First-principles data

Task: estimate the r2SCAN+rVV10 result for GaSBr (space group Pmn21).
Answer: hole density of states mass 2.2 m_e, effective density of valence states at 300 K 8e+19 per cm³ and distance to the next valence band 0.26 eV

Q: What does DFT-r2SCAN give for tetragonal Fe3Ge (space group #139)?
A: The wavelength (dip in reflectance) is 520 nm and the reflectance (dip in reflectance) is 48 %.

Q: What does r2SCAN+rVV10 give for monoclinic RbInP2Se7 (space group #5)?
A: The mean Bader charge (Rb) is 0.85 e, the mean Bader charge (In) is 1.26 e, the mean Bader charge (P) is 0.52 e and the mean Bader charge (Se) is -0.45 e.

Q: What does r2SCAN+U+rVV10 give for CuMg2Cl6 (space group C2/m)?
A: The nearest neighbours (Cu–Cl) is 2.30 Å and the nearest neighbours (Mg–Cl) is 2.41 Å.